{"compound": "bare Si(100), with buckled dimers (p(2×2))", "system": "surface Si atom (bonded to 3 Si, and to Hf of the adsorbate; 0.2 Å below the adsorbate-free surface's top heavy atom) beside intact adsorbed HfCp(NMe2)3, coverage 0.85 per nm²", "method": "PBEsol ΔSCF on r²SCAN+rVV10 geometries", "remark": "its lab check passed, but had no case like this; partly dissociated, with a bond stretched by over 18%", "Si 2p3/2 binding energy (referenced to the vacuum level of the adsorbate-free surface, calibrated to one measured line) [eV]": 103.76, "binding energy offset of the silicon 2p3/2 photoemission peak from the substrate's own peak [eV]": -0.58}
{"compound": "dried amorphous SiO2, with strained, exposed Si and 1.4 free OH per nm²", "system": "surface Si atom (bonded to 3 O, and to C of the adsorbate; 1.4 Å below the adsorbate-free surface's top heavy atom) beside reacted AlMe2Cl (split into CH3AlCl (on O) and CH3 (on Si)), coverage 0.69 per nm²", "method": "HSE06 ΔSCF on r²SCAN+rVV10 geometries", "remark": "its lab check passed, but had no case like this; one small patch, and a learned potential made the glass; the surface is metastable, as it has a lower form; other products may be lower", "Si 2p3/2 binding energy (referenced to the vacuum level of the adsorbate-free surface, calibrated to one measured line) [eV]": 108.52, "binding energy offset of the silicon 2p3/2 photoemission peak from the substrate's own peak [eV]": -0.33}